Within r2SCAN meta-GGA, RuPd2Ni3GeSi2 [Amm2, #38] is found to have a near-Fermi-level density of states (DOS, window half-width ≈ 0.4 eV) of 0.475 states/eV per atom and a mixing energy relative to Pd3Ni3GeSi2 and Ru3Ni3GeSi2 in the P-62m structure of 29.22 meV atom⁻¹.

The (100) surface of SrZn2GeSi [I4mm] (6.5 Å film) was studied in HSE06 hybrid DFT (remark: doubtful: it includes the strain energy of another functional's geometry), where its specific surface energy equals 0.9 J m-2.

SrCu2In5 [C2/m] was studied in HSE06 hybrid DFT, where its near-Fermi-level density of states (DOS, window half-width ≈ 0.2 eV) equals 0.260 states/eV per atom.

A W atom occupying a Zr lattice site (WZr) (14-fold site) in Zr6IrTe2 [P31m, #157] (1 in every 18 substituted) was studied in vdW-DF2, where its near-Fermi-level density of states (DOS, window half-width ≈ 0.4 eV) equals 0.719 states/eV per atom.